{"compound": "α-quartz SiO2", "space_group": "P3221", "system": "Ga on Si's site next to Sn on Si's site, charge 0, spin 1/2, about C1 symmetry, nucleus: Ga with 4 O at 1.75 to 1.98 Å, part of the defect, 1.98 Å from the atom with the most spin", "method": "r2SCAN on HSE06 geometries", "remark": "the isotropic part lacks core polarization; in a test radical the isotropic part was over 25% off the all-electron value", "isotropic hyperfine parameter a(⁶⁹Ga) [MHz]": -58.3, "Ga-69 dipolar hyperfine constant A_dip (A∥ = A_iso + 2A_dip) [MHz]": -1.84}
{"compound": "ZB GaAs", "system": "vacancy–sulfur defect pair (Va_Ga–S_As), charge -1, spin 1/2, about Cs symmetry, nucleus: Ga with 4 As at 2.44 to 2.47 Å, 2.44 Å from the atom with the most spin, mean of 2 alike", "method": "r2SCAN on HSE06 geometries", "remark": "the isotropic part lacks core polarization; in a test radical the isotropic part was over 25% off the all-electron value", "isotropic hyperfine parameter a(⁶⁹Ga) [MHz]": -25.2, "Ga-69 dipolar hyperfine constant A_dip (A∥ = A_iso + 2A_dip) [MHz]": 1.68}
{"compound": "wurtzite GaN", "system": "manganese-for-gallium substitution, charge +1, spin 3/2, about Cs symmetry, nucleus: Ga with 4 N at 1.93 to 2.00 Å, 3.21 Å from the atom with the most spin, mean of 2 alike", "method": "PBEsol on HSE06 geometries", "remark": "the isotropic part lacks core polarization", "isotropic hyperfine parameter a(⁶⁹Ga) [MHz]": 30.4, "Ga-69 dipolar hyperfine constant A_dip (A∥ = A_iso + 2A_dip) [MHz]": 1.97}
{"compound": "β-Ga2O3", "space_group": "C2/m", "system": "tin–carbon defect pair (Sn_Ga–C_O), charge 0, spin 1/2, on the Ga site with 6 O at a mean 2.00 Å and the O site with 3 Ga at a mean 1.87 Å, about Cs symmetry, nucleus: Ga with 6 O at 1.95 to 2.11 Å, 3.36 Å from the atom with the most spin", "method": "r2SCAN on HSE06 geometries", "remark": "this charge is never the stable one; the isotropic part lacks core polarization; in a test radical the isotropic part was over 25% off the all-electron value", "isotropic hyperfine parameter a(⁶⁹Ga) [MHz]": -7.67, "Ga-69 dipolar hyperfine constant A_dip (A∥ = A_iso + 2A_dip) [MHz]": 0.33}